Computed values

Task: estimate the r²SCAN+rVV10 result for H2O adsorbed on a full inhibitor layer of trimethoxy(propyl)silane (bound by Si(nPr)(OMe)3 + H* → SiC5H13O2* + CH4O; 1.8 per nm²) on TiN(111) capped by 1 ML O in the next-layer N positions, with one in three O bearing H (1.62 nm² periodic slab model).
Answer: nearest-neighbour distance from the molecule's H to surface O 1.95 Å and net Bader charge of the adsorbed molecule -0.02 e

Q: What does r²SCAN+rVV10 give for tricarbonyl(2,3-dimethylbutadiene)ruthenium adsorbed on amorphous Si2N2O with 1.7 NH2, 3.4 OH and 3.4 NH per nm² (1.18 nm² cell) (remark: one patch of a glass that a learned potential made; the slab has a lower form)?
A: The nearest-neighbour distance from the molecule's H to surface O is 2.36 Å and the net Bader charge of the adsorbed molecule is -0.01 e.

Task: estimate the r²SCAN+rVV10 result for H2 adsorbed on a full inhibitor layer of butyl(dimethylamino)dimethylsilane (bound by SiMe2(nBu)(NMe2) + H* → SiC6H15* + C2H7N; 2.1 per nm²) on non-crystalline SiO2 with 4.1 surface OH groups per square nanometer (1.45 nm² periodic slab model) (remark: one patch of a glass that a learned potential made; the slab has a lower form).
Answer: nearest-neighbour distance from the molecule's H to surface O 2.50 Å and net Bader charge of the adsorbed molecule 0.00 e

Task: estimate the r²SCAN+rVV10 result for H2 adsorbed on AlN(0001) with 0.75 ML NH2 and 0.25 ML NH3 on the surface Al atoms, after the reaction N-H* + MoO2Br2 → N-MoO2Br* + HBr (1.00 nm² periodic slab model) (remark: the polar slab has an unscreened field; the precursor's own reaction is doubtful).
Answer: nearest-neighbour distance from the molecule's H to surface O 2.61 Å and net Bader charge of the adsorbed molecule 0.00 e

Task: estimate the r²SCAN+rVV10 result for H2 adsorbed on amorphous WO3 with 4.1 OH per nm² (a model of tungsten's native oxide), carrying the product of Mo(PhEt)2 → Mo(PhEt)* + PhEt (1.46 nm² periodic slab model) (remark: one patch of a glass that a learned potential made; the precursor's own reaction is doubtful).
Answer: nearest-neighbour distance from the molecule's H to surface O 2.49 Å and net Bader charge of the adsorbed molecule 0.00 e

Q: What does r²SCAN+rVV10 give for H2 adsorbed on β-Si3N4(0001) with 6.0 OH and 6.0 NH per nm², carrying the product of O-H* + Ru(cymene)(chd) → O-Ru(cymene)(chd·H)* (1.50 nm² periodic slab model) (remark: the slab has a lower form)?
A: The nearest-neighbour distance from the molecule's H to surface O is 2.59 Å and the net Bader charge of the adsorbed molecule is 0.00 e.

Q: What does r²SCAN+rVV10 give for tricarbonyl(trimethylenemethane)ruthenium adsorbed on a full inhibitor layer of ethanol (bound by EtOH + OH* → C2H5O* + H2O; 3.4 per nm²) on amorphous MoO3 with 4.1 OH/nm² (model of the native oxide on Mo) (1.46 nm² periodic slab model) (remark: one patch of a glass that a learned potential made)?
A: The nearest-neighbour distance from the molecule's H to surface O is 2.31 Å, the height of the precursor's Ru relative to the undisturbed layer's topmost non-H atom is -0.5 Å and the net Bader charge of the adsorbed molecule is 0.02 e.

Q: What does r²SCAN+rVV10 give for bis(ethylcyclopentadienyl)ruthenium adsorbed on aminated monoclinic HfO2(001), with 3.8 bridging NH2 and 3.8 bridging OH per nm² (1.06 nm² cell) (remark: crowded by its periodic images; the slab has a lower form)?
A: The nearest-neighbour distance from the molecule's H to surface O is 2.24 Å and the net Bader charge of the adsorbed molecule is 0.00 e.